rutile germania (P4$_{2}$/mnm, no. 136), Mn$_{Ge}$ defect, charge state -1, spin S = 2, roughly D2h local symmetry | DD-PBE0 on HSE06 geometries | total spin-up minus spin-down population of the Ge atoms: 0.04 electrons | total spin-up minus spin-down population of the Mn atoms: 3.73 electrons | total spin-up minus spin-down population of the O atoms: 0.24 electrons
m-zirconium dioxide, Ge$_{Zr}$-Si$_{Zr}$ pair, charge state -1, total spin 1/2, approximate point group C1 | HSE06 (remark: this charge is never the stable one) | total spin-up minus spin-down population of the Ge atoms: 0.48 electrons | total spin-up minus spin-down population of the O atoms: 0.48 electrons | total spin-up minus spin-down population of the Si atoms: 0.00 electrons | total spin-up minus spin-down population of the Zr atoms: 0.04 electrons